Computed values

With DFT-r2SCAN, we obtain for Sr2HfSnO6 (I4/m) an effective mass of electrons of 0.39 m_0.
With DFT-PBE, we obtain for InAlN2 (R-3m) a cell parameter a of 3.102 angstrom, a c lattice constant of 15.40 angstrom, a ρ_calc of 6.591 g/cm³, an average distance from each atom to its closest neighbor of 2.158 angstrom and a minimum interatomic distance of 2.108 angstrom.
Calculations on TiTaW2 (Cmm2) with DFT-PBE yield a cell volume per atom of 17 Å³ per atom.
Calculations on the lacunar spinel GaNb4Se8(001) surface (10.4 Å thick layer) with DFT (LDA) yield an E_vac − EF of 4.9 eV.
Calculations on the orthorhombic RuCuBC(010) surface (Amm2, No. 38) (7.0 Å thick layer) with DFT-r2SCAN (remark: doubtful: it includes the strain energy of another functional's geometry) yield an E_surf of 1.8 J m-2.
With DFT-PBEsol, we obtain for the monoclinic NiSeS(001) surface (P21/c, No. 14) (11.4 Å thick layer) an E_surf of 0.4 J m-2.
With PET-MAD-S 1.6 (machine-learned potential), we obtain for Sn2PbSi (P21/m) an E_f of 0.2 eV/atom.
With DFT-PBE, we obtain for the tetragonal RbNiFeAs2(100) surface (I-4m2, No. 119) (7.6 Å thick layer) (remark: doubtful) an E_vac − EF of 3.6 eV.
Calculations on the In_Sn defect in monoclinic ZrSnSe4 (P2/m, No. 10) (site fraction 1/4) with DFT-r2SCAN (remark: doubtful: it includes the strain energy of another functional's geometry) yield a substitution energy of 0.0 eV.
Calculations on the monoclinic GeSiN2O(100) surface (P21, No. 4) (14.4 Å thick layer) with DFT (LDA) yield an electron affinity (EA) of 4.2 eV.
Calculations on the (110) surface of Ta3Ti (Fm-3m) (9.3 Å film) with DFT-PBE yield a density of states within about 0.2 eV of the Fermi energy of 1.628 states/eV per atom.
With AM05, we obtain for the hexagonal NbReSi(10-10) surface (P-62m, No. 189) (11.9 Å thick layer) a density of states within about 0.2 eV of the Fermi energy of 0.524 states/eV per atom.
Calculations on the V_C[0] defect (site 1 of 2) in monoclinic Zr5Al2C3 (C2/m, No. 12) (30-atom supercell) with DFT-r2SCAN yield an average outward relaxation of the first-neighbor shell around the defect of 0.079 angstrom and a max. displacement of host atoms of 0.082 angstrom.
Calculations on MAX-phase Mo2GaC with DFT-PBE yield a density of states within about 0.4 eV of the Fermi energy of 0.574 states/eV per atom.
Calculations on the C_P defect in rhombohedral In2PSb (R3m, No. 160) (x_C = 25%) with DFT-PBE yield a cell parameter a of 4.300 angstrom, a c lattice constant of 22.02 angstrom, an average nearest-neighbor distance at the 4-coordinate dopant site of 2.288 angstrom and a change in average atomic volume of -6.099 %.
Calculations on the Re_Ru defect in B20 RuSi (x_Re = 25%) with DFT-PBE yield a calculated gap between the highest occupied and lowest unoccupied levels of 0.000 eV.